Calculated properties

1. monoclinic Li5GaGe2O8 [Pc, #7], elements: metals: r2SCAN energy of the cheapest swap of two unlike atoms 0.13 eV
2. tetragonal Ti2Co5BeB2 [P4/mbm, #127]: r2SCAN energy of the cheapest swap of two unlike atoms 1.37 eV
3. Y3Mg3N [Fd-3m]: r2SCAN energy of the cheapest swap of two unlike atoms 2.48 eV
4. tetragonal CuHg2GaSe4 [I-42m, #121]: r2SCAN+rVV10 energy of the cheapest swap of two unlike atoms 0.05 eV
5. tetragonal Co14Pt [P4_2/mnm, #136]: r2SCAN energy of the cheapest swap of two unlike atoms -0.72 eV
6. olivine-type Mn2SiS4: r2SCAN energy of the cheapest swap of two unlike atoms 1.97 eV
7. rhombohedral Nd2Ga2Sb [R-3m, #166], elements: metals: r2SCAN energy of the cheapest swap of two unlike atoms 2.01 eV
8. rhombohedral ordered Ga0.5Al0.5Sb [R3m, #160]: r2SCAN energy of the cheapest swap of two unlike atoms 0.00 eV
9. trigonal Fe3Co4Ge2 [P-3m1, #164]: r2SCAN energy of the cheapest swap of two unlike atoms 0.30 eV
10. monoclinic Cu2CdSiTeS3 [Cm, #8]: r2SCAN+rVV10 energy of the cheapest swap of two unlike atoms 0.39 eV
11. tetragonal AgAlGeSe4 [I-4, #82]: r2SCAN+rVV10 energy of the cheapest swap of two unlike atoms 0.30 eV
12. orthorhombic MnFeB [Ima2, #46]: r2SCAN energy of the cheapest swap of two unlike atoms 0.00 eV
13. rhombohedral YNiAl4Ge2 [R-3m, #166]: r2SCAN energy of the cheapest swap of two unlike atoms 1.86 eV
14. orthorhombic Ta5Ge [Cmmm, #65]: r2SCAN energy of the cheapest swap of two unlike atoms 0.68 eV
15. A15 Nb3Ir: r2SCAN energy of the cheapest swap of two unlike atoms 1.66 eV
16. B27 FeB: r2SCAN (remark: another defect is cheaper) energy of the cheapest swap of two unlike atoms 3.93 eV
17. ZrW2 [Fd-3m]: r2SCAN energy of the cheapest swap of two unlike atoms 2.59 eV
18. orthorhombic Mn5Ga2Si [Cmcm, #63], elements: metals: r2SCAN energy of the cheapest swap of two unlike atoms 0.06 eV
19. CuGeAsTe [Pmn21], elements: metals: r2SCAN+rVV10 energy of the cheapest swap of two unlike atoms 0.68 eV
20. orthorhombic ZrAsTe [Immm, #71]: r2SCAN energy of the cheapest swap of two unlike atoms 1.16 eV
21. orthorhombic Na2AgSb [Cmcm, #63]: r2SCAN+rVV10 energy of the cheapest swap of two unlike atoms 1.01 eV
22. monoclinic Fe5Ge [C2/m, #12], elements: metals: r2SCAN energy of the cheapest swap of two unlike atoms 0.46 eV
23. cubic Er3AlN [Pm-3m, #221]: r2SCAN energy of the cheapest swap of two unlike atoms 5.28 eV
24. rhombohedral ordered Mg0.5Hg0.5Te [R3m, #160]: r2SCAN energy of the cheapest swap of two unlike atoms 0.02 eV
25. hexagonal Lu2Co12P7 [P-6, #174]: r2SCAN (remark: another defect is cheaper) energy of the cheapest swap of two unlike atoms 3.22 eV
26. monoclinic Zn2Sn2Sb3As [C2, #5]: r2SCAN+rVV10 energy of the cheapest swap of two unlike atoms -0.01 eV
27. trigonal ErAl2Si2 [P-3m1, #164]: r2SCAN energy of the cheapest swap of two unlike atoms 1.47 eV
28. Cu2InBSe4 [I-42m], elements: metals: r2SCAN energy of the cheapest swap of two unlike atoms 0.89 eV
29. monoclinic CdIn4Sb4Se [Cm, #8], elements: metals: r2SCAN+rVV10 energy of the cheapest swap of two unlike atoms 0.23 eV
30. orthorhombic ScMnSi [Pnma, #62]: r2SCAN energy of the cheapest swap of two unlike atoms 1.98 eV
31. orthorhombic PtGe2 [Pnnm, #58]: r2SCAN energy of the cheapest swap of two unlike atoms 2.20 eV
32. orthorhombic Tl2Ni3S4 [Fmmm, #69]: r2SCAN+rVV10 energy of the cheapest swap of two unlike atoms 2.99 eV